Ce on Zn's site in ZnInGaO4 in R3m (ordered model, charge +2, no free-carrier scattering, averaged over directions) was studied in r²SCAN + T-matrix and Boltzmann transport (remark: this method missed its lab check on dopants that give free carriers; the defect's scattering is probably a little low; the real, disordered material conducts heat much less well), where its lattice thermal conductivity at 300 K (1e17 defects/cm³) equals 23.9 W/(m K), its lattice thermal conductivity at 300 K (1e18 defects/cm³) equals 23.5 W/(m K), its lattice thermal conductivity at 300 K (1e19 defects/cm³) equals 21.0 W/(m K), its lattice thermal conductivity at 300 K (1e20 defects/cm³) equals 14.0 W/(m K) and its lattice thermal conductivity at 300 K (1e21 defects/cm³) equals 6.11 W/(m K). Within HSE06 ΔSCF on r²SCAN+rVV10 geometries, a surface Zn atom (bonded to 3 O, and to C of the adsorbate; 1.2 Å below the adsorbate-free surface's top heavy atom) beside intact adsorbed acetylacetone (enol) on hydroxylated wurtzite ZnO(0001) (5.6 bridging OH/nm²) (surface coverage 0.92 nm⁻²) (remark: the slab has an unscreened polarization field; the slab's own field lowers the top's lines by roughly 0.2 eV against the substrate's; at best metastable, as a reacted form is lower; a bond of the surface opens) is found to have a core-level Zn 2p3/2 binding-energy shift (relative to the substrate's own line) of 0.30 eV. The point defect Co_{Si} in trinickel silicide (Ni3Si) in #221 was studied in RPBE on r²SCAN geometries (remark: not checked against measurements), where its solution energy (against bulk Co and bulk Si) equals 2.28 eV. A C atom (bonded to 2 H, C and Si) of intact adsorbed (3-aminopropyl)triethoxysilane on hydroxyl-covered monoclinic ZrO2(-111) with a bridging OH density of 4.5 × 10¹⁴ cm⁻² (surface coverage 0.75 nm⁻²) was studied in HSE06 ΔSCF on r²SCAN+rVV10 geometries (remark: not checked against measurements; a bond of the surface opens), where its core-level C 1s binding-energy shift (relative to C bonded to 2 H, C and Si in gaseous APTES) equals 0.35 eV. Within r²SCAN+rVV10, the removal of one surface atom as HfCl4(g) on amorphous HfO2 with an initial OH density of 6.7 × 10¹⁴ cm⁻², after adsorbing 6.7 × 10¹⁴ HCl cm⁻² (1.20 nm² supercell) (remark: not checked against measurements; a rebuilt layer, which a real surface needn't reach; an upper bound; one patch of a glass that a learned potential made) is found to have a removal energy (at the easiest site found, with any ligands taken from the surface) of 4.09 eV. Within r2SCAN, an O atom (bonded to 3 Hf at 2.01 to 2.16 Å; 2.7 Å from the defect's centre; 4.1 Å into the monoclinic HfO2(010) from the electrode's outer plane) at H on O's site (2.0 Å into the monoclinic HfO2(010) from the electrode's outer plane) in a stack of monoclinic HfO2(010) between TiN(001) electrodes with 3.7 more O per nm² (remark: one small model of the interface) is found to have a Bader charge of O (ground state) of -1.33 e and a gain of electrons on the atom with a core hole (in the bands within about 1 eV of the Fermi level) of 0.00. Within HSE06, migration of the Pt interstitial in α-aluminum(III) oxide in #167 (path: the lowest for long-range travel, charge 0) (remark: depends on the cell's size; a rival form or path lies close; not checked against measurements) is found to have a migration volume (positive if pressure raises the barrier) of -0.5 Å³, a slope of the migration barrier with tensile biaxial strain in the (001) plane of -40 meV/%, a slope of the migration barrier with tensile strain under uniaxial stress along [100] (minimum over orientations) of -62 meV/% and a slope of the migration barrier with tensile strain under uniaxial stress along [100] (maximum over orientations) of 24 meV/%. Within PBEsol, the band of the Si-H stretch of SiH bonded to three Si (one mode per cell) at the reacting site before the step N-H* + Hf(NEtMe)4 → N-Hf(NEtMe)3* + HNEtMe on Si(100)-(2×1):H,NH2 (one of each per dimer, NH2 at the same end of every dimer in a row) (1.2 nm² surface cell) is found to have a harmonic wavenumber of 2063 cm-1. Within binary-encounter-Bethe (BEB) theory on Hartree-Fock orbitals with an ωB97M-V threshold, gaseous W(PF3)4 (name: tetrakis(trifluorophosphine)tungsten) (remark: not checked against measurements) is found to have a peak total electron-impact ionization cross section of 24.7 Å² and an electron energy at the peak of the ionization cross section of 106 eV. the reaction Co(Me-amd)2(g) + 7 CH3CH(CH3)OH(g) → Co(s) + 7 CH3C(CH3)O(g) + 2 N2(g) + 8 CH4(g) (Me-amd: N,N'-dimethylacetamidinate) was studied in ωB97M-V with measured sublimation enthalpies (remark: this method missed its lab check), where its reaction enthalpy at 298 K equals -3.46 eV. the aqueous cleavage of the Si-O bond of Si(OH)2F-OSiH3 (a cluster model of SiO2) by HF2⁻ (6 further explicit waters, etchant at 1 mol/L, associative path) was studied in LC-ωPBE-D3(BJ)/SMD//B3LYP-D4 (remark: this method missed its lab check; the change with temperature is unreliable), where its log10 of the Eyring rate per bond in s⁻¹ (80 °C, 1 mol/L of etchant) equals 5.5. Within RPBE, Mo diffusion along the coincident-site Rh(111)/Al2O3(0001) heterointerface (Al-terminated α-Al2O3) (surface cell ratio 3:1, misorientation 30°, ε1 = -2.2% and ε2 = -2.2% in Al2O3) (remark: the same calculation in r2SCAN missed its lab check; an idealized interface; the cell's two interfaces act on each other across the thin layer) is found to have an activation energy including any defect formation (along [-101]) of 2.47 eV, an activation energy including any defect formation (along [1-21]) of 2.47 eV, an activation energy in the easiest direction minus the bulk's of -1.21 eV and an activation energy in the easiest direction minus the bulk's, plus the segregation energy of -1.50 eV. the product complex of the gas-phase ligand exchange Rh(CH3)F5 + Al(CH3)3 → Rh(CH3)2F4 + Al(CH3)2F (quartet) was studied in ωB97X-D3(BJ), where its Rh-F distance (bond that the reaction breaks) equals 3.84 Å, its Rh-F Mayer bond order (bond that the reaction breaks) equals 0.00, its Al-C distance (bond that the reaction breaks) equals 3.64 Å, its Al-C Mayer bond order (bond that the reaction breaks) equals 0.00, its Rh-C distance (bond that the reaction forms) equals 2.02 Å and its Rh-C Mayer bond order (bond that the reaction forms) equals 0.97. An O atom (neighbours Ga at 1.77 Å (which has 3 O), Zn at 1.98 Å (4 O), Zn at 2.04 Å (4 O); 3.35 Å from the defect) at an O vacancy (charge +2; the missing O was bonded to 1 Ga and 2 Zn; nearest metals Zn at 1.7 Å, Ga at 2.6 Å, Zn at 3.1 Å, Zn at 3.2 Å and Ga at 3.3 Å) in amorphous Ga-Zn oxide (Ga:Zn = 1:2) (1 eV broadening, energy scale calibrated to ZnO's measured peak) was studied in r²SCAN with half a core hole (remark: not checked against measurements; a learned potential made the glass), where its peak cross-section of the O K-edge absorption (1st of 4 peaks) equals 0.89 Mb, its peak cross-section of the O K-edge absorption (2nd of 4 peaks) equals 1.13 Mb, its peak cross-section of the O K-edge absorption (3rd of 4 peaks) equals 0.53 Mb and its peak cross-section of the O K-edge absorption (4th of 4 peaks) equals 0.47 Mb. Within DD-PBE0 on HSE06 geometries, Mg on Si's site next to interstitial O in 4H-SiC in P63mc (4H polytype, charge -1, spin 1/2, on the quasi-cubic site of Si, about Cs symmetry, nucleus: Si with 1 O at 1.63 Å and 3 C at 1.84 to 1.85 Å, 2.63 Å from the atom with the most spin) is found to have a net spin on the atom (in its Voronoi cell) of 0.015 electrons. F interstitial in amorphous In-Zn-O (In:Zn = 2:1) (site where it relaxes to a fluoride ion in charge state -1, d(F–Zn) = 2.07, 2.49 Å, d(F–In) = 2.12 Å, E_F = E_CBM, μ_F = ½E(F2)) was studied in r2SCAN (remark: a learned potential made the glass; not checked against measurements; one site in one model; includes a lasting rearrangement of the glass), where its formation energy (charge -1) equals -3.23 eV.